When missing O atom with F added, near the boundary of amorphous Al2O3 on amorphous SiO2 (at a depth of 2.1 Å in amorphous Al2O3 from interface 1) is calculated with r²SCAN (remark: one site in one model; shallow levels aren't counted; includes a wider rearrangement of the stack), the thermodynamically stable charge state with EF at the valence band maximum of amorphous Al2O3 is 1 e and the thermodynamically stable charge state for EF at the a-Al2O3 CBM is -1 e.